First-principles data

According to GGA-PBEsol, ZrCO₄ (I4₁/amd, #141) has a bulk modulus of 218 GPa.
According to r²SCAN, the indium phosphide InP has a harmonic mean of the directional hole effective masses of 0.164 mₑ. Experimentally, it has a hole mass of 0.4 m_e (averaged).
At the LDA level, CuIr (P-6m2) (remark: without LO-TO splitting) shows a highest Γ-point phonon frequency of 257 cm^-1.
At the PET-OMAD-S (machine-learned potential) level, NbP (P-6m2) shows an elastic stiffness c44 of 170.3 GPa, a VRH Poisson's ratio of 0.259, a vL (polycrystal) of 6.849 km s⁻¹, a S-wave velocity of the polycrystalline material of 3.908 km s⁻¹ and an elastic Debye temperature θD of 518.2 K.